Relaxed structures from a DFT study of these cases:
- In on Si's site with added H near the interface of HfO2 on Si(001)
- In on Si's site near the interface of HfO2 on Si(001)

They can include metastable forms and reference structures, such as a clean host or a free molecule. Learned potentials proposed many of the starting structures, and made any amorphous part.

A periodic cell (H5Hf39InO90Si103, charge +2), relaxed in HSE06:
238
Lattice="10.8885 0 0 0 10.8885 0 -0.3885 -0.5417 31.6355" pbc="T T T"
O 1.338 9.354 0.185
O 1.184 4.127 0.305
Si 7.645 8.386 0.383
Si 0.167 10.48 0.398
Si 5.377 10.716 0.431
Si 2.408 3.067 0.535
Si 7.459 3.181 0.745
Si 5.839 4.965 0.726
Si 10.872 5.181 0.651
Si 2.402 8.22 0.683
Si 1.242 1.31 1.669
Si 9.334 9.475 1.682
Si 6.551 1.335 1.837
Si 9.31 4.025 1.927
Si 3.981 4.098 1.914
Si 6.703 6.793 1.887
Si 3.938 9.501 1.869
Si 1.15 6.741 1.952
Si 8.024 -0.025 3.093
Si 10.735 2.596 3.129
Si 2.557 0.012 3.157
Si 2.593 5.436 3.25
Si 5.288 8.12 3.211
Si 10.632 8.145 3.173
Si 5.224 2.651 3.256
Si 8.054 5.469 3.281
Si 9.361 1.295 4.512
Si 1.199 4.01 4.498
Si 6.627 4.053 4.534
Si 1.159 9.513 4.479
Si 6.673 9.512 4.497
Si 3.884 1.313 4.592
Si 3.916 6.798 4.592
Si 9.392 6.803 4.623
Si 10.703 -0.052 5.888
Si 5.296 -0.045 5.882
Si 2.536 2.691 5.915
Si 8 2.678 5.865
Si 5.271 5.401 5.911
Si 10.765 5.394 5.892
Si 2.515 8.161 5.881
Si 7.996 8.165 5.911
Si 1.177 1.314 7.224
Si 6.644 1.321 7.245
Si 9.361 4.047 7.201
Si 6.642 6.776 7.224
Si 3.905 9.5 7.211
Si 3.903 4.049 7.27
Si 1.204 6.769 7.263
Si 9.358 9.495 7.276
Si 2.543 -0.042 8.575
Si 7.992 -0.033 8.641
Si 5.275 2.676 8.617
Si 10.714 2.69 8.555
Si 8.019 5.421 8.564
Si 5.253 8.121 8.553
Si 10.714 8.119 8.637
Si 2.558 5.414 8.652
Si 3.878 1.309 9.94
Si 9.403 1.342 9.931
Si 1.139 4.038 9.942
Si 6.66 4.077 9.908
Si 6.603 9.44 9.927
Si 9.354 6.741 9.976
Si 3.936 6.802 9.96
Si 1.21 9.492 9.953
Si 5.211 -0.1 11.288
Si -0.135 -0.011 11.315
Si 2.483 2.649 11.309
Si 8.082 2.776 11.255
Si 5.323 5.431 11.298
Si 2.57 8.145 11.338
Si 7.933 8.073 11.324
Si 10.719 5.39 11.372
Si 6.735 1.284 12.357
Si 3.818 4.134 12.486
Si 9.359 9.46 12.534
Si 1.246 6.748 12.67
Si 1.184 1.311 12.776
Si 9.376 4.051 12.774
Si 6.62 6.727 12.777
Si 3.875 9.48 12.766
Si 7.979 0.006 13.819
In 5.037 2.354 13.927
Si 10.685 8.126 13.939
Si 2.65 5.381 14.093
Si 5.21 8.076 14.109
Si 2.488 -0.086 14.188
Si -0.132 2.714 14.152
Si 8.05 5.424 14.175
H 5.616 3.994 14.805
Si 6.648 9.575 15.143
Si 9.225 1.312 15.274
Si 9.481 6.793 15.4
Si 1.074 9.385 15.407
Si 1.3 4.076 15.493
Si 3.92 6.725 15.593
Si 3.787 1.139 15.718
Si 6.761 4.254 15.777
Si 8.087 8.345 16.461
Si 1.983 7.606 16.631
Si 10.304 10.597 16.565
Si 0.332 5.854 16.717
Si 5.517 -0.065 16.781
Si 7.649 2.265 16.754
Si 2.897 2.98 16.922
Si 5.146 5.297 17.155
O 9.149 9.497 17.183
O 6.573 1.12 17.254
O 6.96 7.642 17.339
O 4.083 4.031 17.408
H 8.351 2.803 17.942
O 10.59 0.422 18.006
H 2.232 8.033 18.024
O 5.033 9.856 17.999
O -0.045 5.394 18.203
O 2.358 2.426 18.343
O 5.631 5.83 18.6
Hf 5.971 8.009 19.1
Hf 9.23 10.242 19.329
O 7.737 8.972 19.41
Hf 1.006 1.42 19.494
O 1.678 10.322 19.533
O 3.894 7.91 19.605
O 10.56 2.84 19.78
Hf 3.67 10.006 19.757
O 8.077 0.901 19.889
O 8.566 6.138 19.857
O 4.352 1.062 19.953
Hf 10.102 4.857 19.99
O 5.979 3.039 20.055
Hf 3.962 3.17 20.307
O 10.124 8.757 20.304
O 2.504 4.569 20.525
Hf 6.84 4.955 20.534
O 5.502 9.715 20.636
O 8.517 3.779 20.702
O 10.491 0.389 20.777
Hf 6.253 0.869 20.815
O 6.533 7.134 20.795
O 2.097 1.982 21.088
O 4.827 5.061 21.126
Hf 3.335 6.62 21.175
Hf 8.402 7.866 21.201
Hf 9.207 2.004 21.413
O 0.347 5.286 21.548
Hf 0.849 9.582 21.495
O 1.518 7.653 21.595
O 2.935 10.078 21.649
O 7.639 9.899 21.887
O 7.305 1.926 22.214
O 4.062 2.867 22.3
Hf 1.652 3.828 22.321
O 9.139 6.356 22.425
O 4.414 7.683 22.353
O -0.22 2.83 22.565
O 6.914 4.919 22.555
O 5.233 0.444 22.666
Hf 3.185 0.857 22.792
O 10.182 8.743 22.84
Hf 5.712 9.103 22.787
O 3.032 5.451 22.961
Hf 0.158 6.776 23.017
O 1.08 -0.231 23.271
Hf 5.013 4.545 23.282
O 7.441 7.98 23.267
O 9.248 0.774 23.392
O 2.034 2.269 23.697
Hf 8.626 9.773 23.737
Hf 0.21 1.49 24.109
Hf 6.763 1.495 24.131
O 0.863 5.055 24.072
Hf 7.854 6.023 24.051
O 1.622 7.744 24.361
O 6.701 10.362 24.434
O 3.297 -0.255 24.521
O 5.96 3.251 24.47
O 5.75 6.013 24.534
O 4.987 8.604 24.774
O 9.933 6.663 24.851
Hf 2.61 6.017 24.973
O 3.673 4.275 25.106
O 8.557 4.43 25.238
Hf 1.655 9.585 25.295
O 5.126 1.324 25.61
O 0.255 2.869 25.558
O 8.887 9.623 25.718
O 0.728 0.409 25.805
O 7.998 1.523 25.771
Hf 10.523 4.81 25.788
O 7.662 7.057 25.865
Hf 4.78 10.272 25.926
Hf 5.687 7.264 26.124
Hf 4.407 3.013 26.403
O 3.664 6.852 26.502
O 1.416 5.675 26.564
Hf 9.419 7.778 26.59
O 0.357 8.718 26.759
O 3.056 9.495 26.808
Hf 7.816 3.298 26.872
O 5.957 4.197 26.921
O 6.237 9.2 27.065
Hf 8.033 -0.125 27.325
O 2.532 2.707 27.345
Hf 0.501 1.836 27.376
O 9.793 3.396 27.374
O 9.908 5.999 27.524
O 9.839 0.507 27.878
O 4.509 0.317 27.959
O 7.114 1.702 28.027
Hf 2.346 6.675 28.137
O 6.125 6.739 28.13
O 8.912 8.914 28.224
O 1.448 0.227 28.564
O 3.692 5.295 28.689
Hf -0.054 9.733 28.696
O 4.75 2.954 28.776
O 7.839 4.327 28.756
Hf 3.133 9.937 28.825
Hf 5.87 4.893 28.894
Hf 10.112 4.634 29.031
O 1.658 8.47 29.017
O 0.556 2.989 29.096
O 6.952 -0.436 29.199
Hf 2.531 3.627 29.156
O 1.221 5.373 29.2
Hf 6.376 8.491 29.18
Hf 5.654 1.168 29.279
O 4.4 8.464 29.269
O 7.493 7.367 30.501
O 10.221 10.246 30.528
O 4.45 -0.014 30.67
O 2.782 2.435 30.749
O 5.368 4.85 30.814
H 7.303 2.306 30.91
O 9.778 5.115 30.928
H 2.667 7.005 31.167
O 6.104 9.026 31.611

A periodic cell (H5Hf39InO90Si103, charge +1, net moment 1 μB), relaxed in HSE06:
238
Lattice="10.8885 0 0 0 10.8885 0 -0.3885 -0.5417 31.6355" pbc="T T T"
O 1.328 9.363 0.172
O 1.188 4.149 0.277
Si 7.633 8.381 0.392
Si 0.155 10.486 0.412
Si 5.356 10.703 0.429
Si 2.392 3.069 0.555
Si 5.822 4.969 0.736
Si 10.863 5.186 0.653
Si 2.383 8.227 0.696
Si 7.438 3.183 0.75
Si 1.224 1.317 1.688
Si 9.318 9.481 1.692
Si 6.53 1.332 1.836
Si 9.3 4.028 1.927
Si 3.964 4.107 1.925
Si 6.687 6.797 1.897
Si 3.922 9.504 1.881
Si 1.13 6.748 1.962
Si 8.009 -0.016 3.102
Si 10.72 2.607 3.146
Si 2.548 0.022 3.172
Si 5.277 8.129 3.225
Si 10.619 8.154 3.188
Si 5.211 2.657 3.263
Si 2.58 5.448 3.262
Si 8.048 5.476 3.287
Si 9.347 1.306 4.53
Si 1.188 4.023 4.519
Si 6.619 4.062 4.546
Si 1.149 9.524 4.499
Si 6.663 9.523 4.516
Si 3.874 1.326 4.612
Si 3.905 6.809 4.609
Si 9.379 6.812 4.641
Si 5.29 -0.028 5.897
Si 10.695 -0.036 5.901
Si 2.528 2.705 5.932
Si 7.994 2.694 5.88
Si 5.264 5.414 5.922
Si 10.757 5.41 5.909
Si 2.51 8.175 5.897
Si 7.987 8.177 5.927
Si 1.165 1.333 7.249
Si 9.356 4.061 7.226
Si 6.631 6.792 7.247
Si 3.901 9.517 7.232
Si 6.639 1.34 7.268
Si 3.898 4.066 7.292
Si 1.199 6.784 7.286
Si 9.351 9.511 7.297
Si 2.541 -0.018 8.588
Si 5.275 2.699 8.633
Si 10.709 2.71 8.582
Si 8.012 5.438 8.578
Si 5.25 8.145 8.573
Si 10.711 8.139 8.646
Si 7.991 -0.015 8.654
Si 2.554 5.433 8.666
Si 6.66 4.1 9.94
Si 3.878 1.33 9.961
Si 9.388 1.367 9.963
Si 1.149 4.053 9.977
Si 3.934 6.821 9.983
Si 9.349 6.763 9.992
Si 1.209 9.514 9.971
Si 6.594 9.474 9.956
Si 5.215 -0.059 11.305
Si -0.129 0.017 11.323
Si 2.511 2.682 11.328
Si 8.051 2.772 11.288
Si 5.314 5.457 11.317
Si 7.934 8.096 11.326
Si 10.712 5.412 11.377
Si 2.569 8.169 11.351
Si 6.633 1.373 12.452
Si 3.863 4.127 12.548
Si 9.347 9.501 12.542
Si 1.237 6.774 12.687
Si 1.204 1.344 12.78
Si 9.36 4.076 12.782
Si 6.629 6.749 12.791
Si 3.884 9.514 12.772
Si 7.965 0.05 13.786
Si 10.682 8.163 13.923
Si -0.117 2.748 14.143
Si 2.648 5.408 14.082
Si 5.225 8.115 14.113
Si 2.533 -0.024 14.191
In 5.276 2.719 14.198
Si 8.015 5.411 14.201
Si 9.239 1.336 15.244
Si 6.662 9.627 15.162
Si 9.484 6.807 15.378
Si 1.106 9.42 15.373
Si 1.321 4.087 15.517
Si 3.934 6.741 15.582
Si 3.852 1.208 15.699
Si 6.715 4.175 15.73
Si 8.129 8.382 16.419
Si 10.345 -0.253 16.514
Si 1.992 7.634 16.6
Si 7.72 2.318 16.75
Si 0.343 5.886 16.684
Si 5.544 0.004 16.801
Si 2.931 2.982 16.939
Si 5.156 5.291 17.113
O 9.192 9.536 17.183
O 6.613 1.182 17.313
O 7.049 7.723 17.391
O 4.039 4.095 17.497
O 10.633 0.469 17.976
H 8.459 2.701 17.982
H 2.203 8.075 17.997
O 5.082 9.901 18.062
O -0.022 5.447 18.201
O 2.457 2.412 18.419
O 5.652 5.921 18.551
H 6.402 2.696 19.034
Hf 5.957 8.031 19.047
Hf 9.253 10.265 19.252
Hf 0.996 1.429 19.457
O 7.682 9.099 19.477
O 1.682 10.338 19.543
O 5.946 3.31 19.617
O 3.851 7.901 19.606
Hf 3.664 10.001 19.74
O 10.579 2.875 19.804
O 8.082 0.913 19.879
Hf 10.11 4.892 19.935
O 8.606 6.232 19.862
O 4.539 1.022 20.032
Hf 3.918 3.135 20.255
O 10.116 8.787 20.258
O 2.475 4.521 20.514
Hf 6.849 5.102 20.464
O 8.462 3.818 20.591
O 5.399 9.545 20.736
O 10.477 0.418 20.756
O 6.543 7.17 20.782
Hf 6.363 0.477 20.917
O 4.82 4.999 21.049
O 2.134 1.956 21.063
Hf 3.29 6.572 21.129
Hf 8.428 7.9 21.194
Hf 9.162 2.052 21.352
O 0.328 5.292 21.527
Hf 0.833 9.592 21.476
O 1.498 7.653 21.586
O 2.917 10.084 21.65
O 7.546 9.915 21.939
O 7.241 1.894 22.129
O 4.135 2.817 22.252
Hf 1.603 3.806 22.3
O 9.117 6.357 22.426
O 4.379 7.543 22.38
O 6.893 4.973 22.492
O -0.27 2.819 22.561
O 5.243 0.341 22.736
Hf 3.215 0.851 22.779
O 10.103 8.731 22.782
O 3.01 5.374 22.931
Hf 5.637 8.968 22.866
Hf 0.137 6.769 23.013
Hf 5.026 4.515 23.242
O 1.023 -0.276 23.274
O 7.419 7.973 23.283
O 9.169 0.768 23.404
O 2.01 2.245 23.651
Hf 8.584 9.755 23.786
Hf 7.837 6.003 24.049
Hf 0.179 1.458 24.087
Hf 6.766 1.474 24.097
O 0.84 5.035 24.05
O 6.063 3.26 24.379
O 1.613 7.716 24.352
O 3.273 -0.258 24.523
O 5.739 5.996 24.532
O 6.686 10.336 24.53
O 9.923 6.652 24.847
O 4.929 8.575 24.795
Hf 2.608 5.972 24.951
O 3.688 4.229 25.099
O 8.547 4.421 25.225
Hf 1.645 9.561 25.302
O 0.244 2.841 25.537
O 5.093 1.361 25.575
O 8.91 9.606 25.729
O 0.703 0.387 25.791
O 7.978 1.504 25.771
Hf 10.511 4.783 25.779
O 7.649 7.05 25.862
Hf 4.78 10.288 25.922
Hf 5.672 7.237 26.149
Hf 4.35 2.986 26.459
O 1.409 5.642 26.54
O 3.646 6.813 26.488
Hf 9.417 7.749 26.604
O 0.355 8.682 26.755
O 3.055 9.483 26.8
Hf 7.786 3.275 26.85
O 5.926 4.166 26.91
O 6.208 9.171 27.066
Hf 8.013 -0.144 27.327
Hf 0.469 1.811 27.369
O 2.488 2.69 27.367
O 9.77 3.371 27.351
O 9.895 5.968 27.514
O 4.499 0.317 27.94
O 9.817 0.485 27.879
O 7.098 1.683 28.026
Hf 2.327 6.651 28.127
O 6.108 6.713 28.139
O 8.903 8.892 28.226
O 1.43 0.207 28.547
O 7.821 4.304 28.739
O 3.664 5.263 28.68
Hf -0.07 9.716 28.718
O 4.728 2.93 28.777
Hf 3.123 9.92 28.822
Hf 5.847 4.863 28.901
Hf 10.072 4.604 29.032
O 1.645 8.454 29.007
O 0.51 2.963 29.096
O 6.934 -0.458 29.187
Hf 2.478 3.612 29.186
O 1.19 5.353 29.179
O 4.371 8.431 29.245
Hf 6.352 8.47 29.205
Hf 5.642 1.151 29.291
O 7.485 7.356 30.504
O 10.212 10.25 30.531
O 4.43 -0.045 30.642
O 2.758 2.415 30.756
O 5.359 4.843 30.81
H 7.252 2.311 30.901
O 9.768 5.107 30.917
H 2.646 7.012 31.175
O 6.08 9.012 31.576
